* monoclinic K₂Mg(CO₃)₂·4H₂O (P2₁/c), conduction electrons: r2SCAN + spin-orbit coupling thermoelectric power at 300 K and a carrier density of 1e+18 cm⁻³ -426 uV/K, thermoelectric power at 300 K and a carrier density of 1e+19 cm⁻³ -233 uV/K, thermoelectric power at 300 K and a carrier density of 1e+20 cm⁻³ -81 uV/K
* rhombohedral BiAsSe₃ (R3m), hole transport: r2SCAN + spin-orbit coupling (remark: The undoped crystal's own electrons and holes change the coefficient by 10 μV/K or more up to 10¹⁹ per cm³ at 600 K and up to 10²⁰ at 900 K, and the second set's often at heavier doping and lower temperature too. Those values, of which some even have their sign reversed, hang on the gap, and on giving electrons and holes the same relaxation time. r2SCAN usually makes a gap too narrow. HSE06 gives these bands a gap of 0.46 eV) thermoelectric power at 300 K and a carrier density of 1e+18 cm⁻³ 505 uV/K, thermoelectric power at 300 K and a carrier density of 1e+19 cm⁻³ 320 uV/K, thermoelectric power at 300 K and a carrier density of 1e+20 cm⁻³ 171 uV/K, thermoelectric power at 300 K and a carrier density of 1e+21 cm⁻³ 46 uV/K
* cubic TiCoRuAl (F4̄3m), conduction electrons: r2SCAN + spin-orbit coupling (remark: The undoped crystal's own electrons and holes change the coefficient by 10 μV/K or more up to 10¹⁹ per cm³ at 300 K, up to 10²⁰ at 600 K and up to 10²¹ at 900 K, and the second set's often at heavier doping and lower temperature too. Those values, of which some even have their sign reversed, hang on the gap, and on giving electrons and holes the same relaxation time. HSE06 gives these bands a gap of 0.80 eV) thermoelectric power at 300 K and a carrier density of 1e+18 cm⁻³ -65 uV/K, thermoelectric power at 300 K and a carrier density of 1e+19 cm⁻³ -325 uV/K, thermoelectric power at 300 K and a carrier density of 1e+20 cm⁻³ -244 uV/K, thermoelectric power at 300 K and a carrier density of 1e+21 cm⁻³ -75 uV/K
* La3BiO7 (Cmcm), electrons: HSE06 + spin-orbit coupling thermoelectric power at 300 K and a carrier density of 1e+18 cm⁻³ -454 uV/K, thermoelectric power at 300 K and a carrier density of 1e+19 cm⁻³ -260 uV/K, thermoelectric power at 300 K and a carrier density of 1e+20 cm⁻³ -98 uV/K, thermoelectric power at 300 K and a carrier density of 1e+21 cm⁻³ -27 uV/K
* orthorhombic Ba₂BiVO₆ (Cmc2₁), hole transport: HSE06 + spin-orbit coupling thermoelectric power at 300 K and a carrier density of 1e+18 cm⁻³ 702 uV/K, thermoelectric power at 300 K and a carrier density of 1e+19 cm⁻³ 503 uV/K, thermoelectric power at 300 K and a carrier density of 1e+20 cm⁻³ 304 uV/K, thermoelectric power at 300 K and a carrier density of 1e+21 cm⁻³ 103 uV/K
* monoclinic Zn₂Sn₂SbP₃ (C2), conduction electrons: r2SCAN + spin-orbit coupling (remark: The undoped crystal's own electrons and holes change the coefficient by 10 μV/K or more up to 10¹⁸ per cm³ at 900 K, and the second set's often at heavier doping and lower temperature too. Those values hang on the gap, and on giving electrons and holes the same relaxation time. r2SCAN usually makes a gap too narrow. HSE06 gives these bands a gap of 1.00 eV) thermoelectric power at 300 K and a carrier density of 1e+18 cm⁻³ -202 uV/K, thermoelectric power at 300 K and a carrier density of 1e+19 cm⁻³ -107 uV/K, thermoelectric power at 300 K and a carrier density of 1e+20 cm⁻³ -62 uV/K
* Ba6TeSe2S3 (C2/m), holes: HSE06 + spin-orbit coupling thermoelectric power at 300 K and a carrier density of 1e+18 cm⁻³ 481 uV/K, thermoelectric power at 300 K and a carrier density of 1e+19 cm⁻³ 286 uV/K, thermoelectric power at 300 K and a carrier density of 1e+20 cm⁻³ 110 uV/K, thermoelectric power at 300 K and a carrier density of 1e+21 cm⁻³ 23 uV/K
* orthorhombic Y₃AlO₆ (Cmc2₁), conduction electrons: HSE06 + spin-orbit coupling thermoelectric power at 300 K and a carrier density of 1e+18 cm⁻³ -417 uV/K, thermoelectric power at 300 K and a carrier density of 1e+19 cm⁻³ -227 uV/K, thermoelectric power at 300 K and a carrier density of 1e+20 cm⁻³ -89 uV/K, thermoelectric power at 300 K and a carrier density of 1e+21 cm⁻³ -66 uV/K
* triclinic YPSe₃S (P1̄), conduction electrons: HSE06 + spin-orbit coupling thermoelectric power at 300 K and a carrier density of 1e+18 cm⁻³ -539 uV/K, thermoelectric power at 300 K and a carrier density of 1e+19 cm⁻³ -342 uV/K, thermoelectric power at 300 K and a carrier density of 1e+20 cm⁻³ -160 uV/K, thermoelectric power at 300 K and a carrier density of 1e+21 cm⁻³ -44 uV/K
* hexagonal Rb₃As (P6₃/mmc), hole transport: HSE06 + spin-orbit coupling thermoelectric power at 300 K and a carrier density of 1e+18 cm⁻³ 704 uV/K, thermoelectric power at 300 K and a carrier density of 1e+19 cm⁻³ 510 uV/K, thermoelectric power at 300 K and a carrier density of 1e+20 cm⁻³ 314 uV/K, thermoelectric power at 300 K and a carrier density of 1e+21 cm⁻³ 134 uV/K
* orthorhombic Sr₅As₄ (Cmce), hole transport: r2SCAN + spin-orbit coupling (remark: The undoped crystal's own electrons and holes change the coefficient by 10 μV/K or more up to 10¹⁸ per cm³ at 600 K and up to 10¹⁹ at 900 K, and the second set's often at heavier doping and lower temperature too. Those values hang on the gap, and on giving electrons and holes the same relaxation time. r2SCAN usually makes a gap too narrow. HSE06 gives these bands a gap of 1.03 eV) thermoelectric power at 300 K and a carrier density of 1e+18 cm⁻³ 542 uV/K, thermoelectric power at 300 K and a carrier density of 1e+19 cm⁻³ 344 uV/K, thermoelectric power at 300 K and a carrier density of 1e+20 cm⁻³ 149 uV/K, thermoelectric power at 300 K and a carrier density of 1e+21 cm⁻³ 17 uV/K
* Be2TeS (I-42d), electrons: HSE06 + spin-orbit coupling thermoelectric power at 300 K and a carrier density of 1e+18 cm⁻³ -443 uV/K, thermoelectric power at 300 K and a carrier density of 1e+19 cm⁻³ -256 uV/K, thermoelectric power at 300 K and a carrier density of 1e+20 cm⁻³ -103 uV/K, thermoelectric power at 300 K and a carrier density of 1e+21 cm⁻³ -25 uV/K
* tetragonal HoIrSi₃ (I4mm), hole transport: HSE thermoelectric power at 300 K and a carrier density of 1e+18 cm⁻³ 2 uV/K, thermoelectric power at 300 K and a carrier density of 1e+19 cm⁻³ 2 uV/K, thermoelectric power at 300 K and a carrier density of 1e+20 cm⁻³ 2 uV/K, thermoelectric power at 300 K and a carrier density of 1e+21 cm⁻³ 1 uV/K
* hexagonal Ca₃SiO₅ (P6₃mc), conduction electrons: HSE06 + spin-orbit coupling thermoelectric power at 300 K and a carrier density of 1e+18 cm⁻³ -401 uV/K, thermoelectric power at 300 K and a carrier density of 1e+19 cm⁻³ -210 uV/K, thermoelectric power at 300 K and a carrier density of 1e+20 cm⁻³ -68 uV/K
* tetragonal Li₂TeO₄ (P4₁22), hole transport: r2SCAN + spin-orbit coupling (remark: The holes are so heavy that they may hop rather than move in bands, which the calculation assumes) thermoelectric power at 300 K and a carrier density of 1e+18 cm⁻³ 751 uV/K, thermoelectric power at 300 K and a carrier density of 1e+19 cm⁻³ 552 uV/K, thermoelectric power at 300 K and a carrier density of 1e+20 cm⁻³ 355 uV/K, thermoelectric power at 300 K and a carrier density of 1e+21 cm⁻³ 164 uV/K
* triclinic La₂Ti₃O₉ (P1̄), conduction electrons: HSE06 + spin-orbit coupling thermoelectric power at 300 K and a carrier density of 1e+18 cm⁻³ -667 uV/K, thermoelectric power at 300 K and a carrier density of 1e+19 cm⁻³ -468 uV/K, thermoelectric power at 300 K and a carrier density of 1e+20 cm⁻³ -270 uV/K, thermoelectric power at 300 K and a carrier density of 1e+21 cm⁻³ -70 uV/K
* PrAsS (Pnma), electrons: HSE thermoelectric power at 300 K and a carrier density of 1e+18 cm⁻³ -83 uV/K, thermoelectric power at 300 K and a carrier density of 1e+19 cm⁻³ -132 uV/K, thermoelectric power at 300 K and a carrier density of 1e+20 cm⁻³ -39 uV/K
* orthorhombic CuGeON (Pmc2₁), hole transport: r2SCAN + spin-orbit coupling (remark: The undoped crystal's own electrons and holes change the coefficient by 10 μV/K or more up to 10¹⁸ per cm³ at 900 K, and the second set's often at heavier doping and lower temperature too. Those values hang on the gap, and on giving electrons and holes the same relaxation time. r2SCAN usually makes a gap too narrow. HSE06 gives these bands a gap of 2.30 eV) thermoelectric power at 300 K and a carrier density of 1e+18 cm⁻³ 582 uV/K, thermoelectric power at 300 K and a carrier density of 1e+19 cm⁻³ 384 uV/K, thermoelectric power at 300 K and a carrier density of 1e+20 cm⁻³ 192 uV/K, thermoelectric power at 300 K and a carrier density of 1e+21 cm⁻³ 42 uV/K
* cubic ZrIrBi (F4̄3m), hole transport: r2SCAN + spin-orbit coupling (remark: The undoped crystal's own electrons and holes change the coefficient by 10 μV/K or more up to 10¹⁸ per cm³ at 600 K and up to 10¹⁹ at 900 K, and the second set's often at heavier doping and lower temperature too. Those values, of which some even have their sign reversed, hang on the gap, and on giving electrons and holes the same relaxation time. HSE06 gives these bands a gap of 0.77 eV) thermoelectric power at 300 K and a carrier density of 1e+18 cm⁻³ 484 uV/K, thermoelectric power at 300 K and a carrier density of 1e+19 cm⁻³ 289 uV/K, thermoelectric power at 300 K and a carrier density of 1e+20 cm⁻³ 121 uV/K, thermoelectric power at 300 K and a carrier density of 1e+21 cm⁻³ 60 uV/K
* NaLi2BP2O8 (P-1), holes: r2SCAN + spin-orbit coupling thermoelectric power at 300 K and a carrier density of 1e+18 cm⁻³ 678 uV/K, thermoelectric power at 300 K and a carrier density of 1e+19 cm⁻³ 480 uV/K, thermoelectric power at 300 K and a carrier density of 1e+20 cm⁻³ 284 uV/K, thermoelectric power at 300 K and a carrier density of 1e+21 cm⁻³ 112 uV/K
* hexagonal Ca₃Ir(CN)₃ (P6₃/m), hole transport: r2SCAN + spin-orbit coupling (remark: The undoped crystal's own electrons and holes change the coefficient by 10 μV/K or more up to 10¹⁸ per cm³ at 600 K and up to 10¹⁹ at 900 K, and the second set's often at heavier doping and lower temperature too. Those values, of which some even have their sign reversed, hang on the gap, and on giving electrons and holes the same relaxation time. r2SCAN usually makes a gap too narrow. HSE06 gives these bands a gap of 1.43 eV) thermoelectric power at 300 K and a carrier density of 1e+18 cm⁻³ 771 uV/K, thermoelectric power at 300 K and a carrier density of 1e+19 cm⁻³ 572 uV/K, thermoelectric power at 300 K and a carrier density of 1e+20 cm⁻³ 374 uV/K, thermoelectric power at 300 K and a carrier density of 1e+21 cm⁻³ 177 uV/K
* hexagonal MgS (P6₃mc), conduction electrons: r2SCAN + spin-orbit coupling thermoelectric power at 300 K and a carrier density of 1e+18 cm⁻³ -327 uV/K, thermoelectric power at 300 K and a carrier density of 1e+19 cm⁻³ -146 uV/K, thermoelectric power at 300 K and a carrier density of 1e+20 cm⁻³ -42 uV/K
* orthorhombic Al₅O₃N₃ (Pmm2), conduction electrons: HSE06 + spin-orbit coupling thermoelectric power at 300 K and a carrier density of 1e+18 cm⁻³ -421 uV/K, thermoelectric power at 300 K and a carrier density of 1e+19 cm⁻³ -230 uV/K, thermoelectric power at 300 K and a carrier density of 1e+20 cm⁻³ -88 uV/K, thermoelectric power at 300 K and a carrier density of 1e+21 cm⁻³ -35 uV/K
* rhombohedral YScO₃ (R3̄), conduction electrons: HSE06 + spin-orbit coupling thermoelectric power at 300 K and a carrier density of 1e+18 cm⁻³ -693 uV/K, thermoelectric power at 300 K and a carrier density of 1e+19 cm⁻³ -494 uV/K, thermoelectric power at 300 K and a carrier density of 1e+20 cm⁻³ -299 uV/K, thermoelectric power at 300 K and a carrier density of 1e+21 cm⁻³ -126 uV/K
* 21R-SiC (R3m), hole transport: r2SCAN + spin-orbit coupling thermoelectric power at 300 K and a carrier density of 1e+18 cm⁻³ 605 uV/K, thermoelectric power at 300 K and a carrier density of 1e+19 cm⁻³ 407 uV/K, thermoelectric power at 300 K and a carrier density of 1e+20 cm⁻³ 214 uV/K, thermoelectric power at 300 K and a carrier density of 1e+21 cm⁻³ 63 uV/K
* monoclinic CdBeSe₂ (Cm), conduction electrons: r2SCAN + spin-orbit coupling thermoelectric power at 300 K and a carrier density of 1e+18 cm⁻³ -277 uV/K, thermoelectric power at 300 K and a carrier density of 1e+19 cm⁻³ -110 uV/K, thermoelectric power at 300 K and a carrier density of 1e+20 cm⁻³ -29 uV/K
* tetragonal ordered CdTe₀.₅S₀.₅ (P4̄m2), hole transport: HSE06 + spin-orbit coupling thermoelectric power at 300 K and a carrier density of 1e+18 cm⁻³ 372 uV/K, thermoelectric power at 300 K and a carrier density of 1e+19 cm⁻³ 193 uV/K, thermoelectric power at 300 K and a carrier density of 1e+20 cm⁻³ 92 uV/K, thermoelectric power at 300 K and a carrier density of 1e+21 cm⁻³ 56 uV/K
* Ca6TiO8 (Fm-3m), holes: r2SCAN + spin-orbit coupling thermoelectric power at 300 K and a carrier density of 1e+18 cm⁻³ 721 uV/K, thermoelectric power at 300 K and a carrier density of 1e+19 cm⁻³ 524 uV/K, thermoelectric power at 300 K and a carrier density of 1e+20 cm⁻³ 330 uV/K, thermoelectric power at 300 K and a carrier density of 1e+21 cm⁻³ 164 uV/K
* orthorhombic ordered BaTe₀.₂₅Se₀.₇₅ (Pmmm), conduction electrons: HSE06 + spin-orbit coupling thermoelectric power at 300 K and a carrier density of 1e+18 cm⁻³ -492 uV/K, thermoelectric power at 300 K and a carrier density of 1e+19 cm⁻³ -297 uV/K, thermoelectric power at 300 K and a carrier density of 1e+20 cm⁻³ -122 uV/K, thermoelectric power at 300 K and a carrier density of 1e+21 cm⁻³ -31 uV/K
* orthorhombic SrV₂O₆ (C222), conduction electrons: HSE06 + spin-orbit coupling thermoelectric power at 300 K and a carrier density of 1e+18 cm⁻³ -672 uV/K, thermoelectric power at 300 K and a carrier density of 1e+19 cm⁻³ -474 uV/K, thermoelectric power at 300 K and a carrier density of 1e+20 cm⁻³ -282 uV/K, thermoelectric power at 300 K and a carrier density of 1e+21 cm⁻³ -120 uV/K
* monoclinic Sr₃Ca₂Si₂N₆ (C2/c), hole transport: HSE06 + spin-orbit coupling thermoelectric power at 300 K and a carrier density of 1e+18 cm⁻³ 560 uV/K, thermoelectric power at 300 K and a carrier density of 1e+19 cm⁻³ 363 uV/K, thermoelectric power at 300 K and a carrier density of 1e+20 cm⁻³ 175 uV/K, thermoelectric power at 300 K and a carrier density of 1e+21 cm⁻³ 60 uV/K
* cubic Ca₆GeO₈ (Fm3̄m), conduction electrons: r2SCAN + spin-orbit coupling thermoelectric power at 300 K and a carrier density of 1e+18 cm⁻³ -383 uV/K, thermoelectric power at 300 K and a carrier density of 1e+19 cm⁻³ -194 uV/K, thermoelectric power at 300 K and a carrier density of 1e+20 cm⁻³ -59 uV/K